{"compound": "HgZn₃S₃Te", "space_group": "R3m", "system": "+0.8% uniaxial strain parallel to [1-100]", "method": "r²SCAN", "cell length c [Å]": 40.24, "ρ [g/cc]": 5.583, "average nearest-neighbor distance [Å]": 2.410, "min. Hg–1NN distance [Å]": 2.498, "distance from Hg to its farthest first-shell neighbor [Å]": 2.787, "average transverse strain [%]": -0.315}
{"compound": "WC-type RuB", "system": "-2% equibiaxial strain in (10-10)", "measured": "unstrained RuB (WC type, P-6m2): a = 2.852, c = 2.855 Å", "method": "r²SCAN", "cell length c [Å]": 2.788, "ρ [g/cc]": 9.493, "average nearest-neighbor distance [Å]": 2.150, "min. Ru–1NN distance [Å]": 2.150, "distance from Ru to its farthest first-shell neighbor [Å]": 2.166, "(10-10) out-of-plane strain [%]": 1.352}